Calculated properties

At the SevenNet-l3i5 (machine-learned potential) level, monoclinic barium bismuth lead oxide (Ba2BiPbO6) (space group No. 12) shows a polycrystalline transverse sound velocity of 2.335 km s⁻¹ and a Debye temperature from elastic constants of 303.5 K.